DFT (r2SCAN) gives Al12 Th1 (111) (I4/mmm) a surface energy of 1.0 J/m².

DFT (r2SCAN) gives a (100) slab of spiroffite (Mn₂Te₃O₈) a surface energy of 0.5 J/m².

DFT (r2SCAN) predicts that Fe6 Ge5 (100) (C2/m) (remark: perhaps lowered by a distortion) has a surface energy of 1.2 J/m².

DFT (LDA) gives B1 Ni3 (031) (Pnma) (nonmagnetic calculation) a surface energy of 2.8 J/m².